## amorphous In-Ga-Zn oxide (In:Ga:Zn = 1:3:2), O atom (bonded to 2 In, 1 Ga and 1 Zn; 2.54 Å from the defect) at interstitial H (charge +1; as a hydroxyl; nearest metals Ga at 2.5 Å, Zn at 2.6 Å, Zn at 2.6 Å, Zn at 2.7 Å and Zn at 2.7 Å)
r2SCAN results
remark: such values missed their lab check; a learned potential made the glass
¹⁷O quadrupolar coupling constant C_Q: -3.19 MHz
ηQ: 0.73